Calculated properties

perovskite BaTiO3 with 4 Ca for Ba and 4 Hf for Ti in 8 formula units, one quasi-random cell, stress-free; LDA (remark: not checked against measurements; the perovskite cell's tilts and polarity may come from its cation order); total energy minus the combined energy of 0.5 BaTiO3 and 0.5 CaHfO3, each in the perovskite structure 207.0 meV per formula unit